First-principles data

When orthorhombic Ga(NH₃)F₃ (Aem2, orthorhombic) is calculated with at 1064 nm, r2SCAN carried to HSE06's gap by Miller's rule, the maximum SHG coefficient d for parallel pump and harmonic polarizations at 1064 nm is 0.42 pm/V, the d_powder(1064 nm) is 0.34 pm/V, the d_eff²/n³ for phase-matched SHG at 1064 nm is 0.00 pm²/V² and the maximum phase-matched d_eff at 1064 nm is 0.00 pm/V.

When tetragonal Pb(PF₆)₂ (P-4m2, tetragonal) is calculated with at 1064 nm, r2SCAN carried to HSE06's gap by Miller's rule, the maximum SHG coefficient d for parallel pump and harmonic polarizations at 1064 nm is 0.90 pm/V, the d_powder(1064 nm) is 0.66 pm/V, the d_eff²/n³ for phase-matched SHG at 1064 nm is 0.13 pm²/V² and the maximum phase-matched d_eff at 1064 nm is 0.60 pm/V.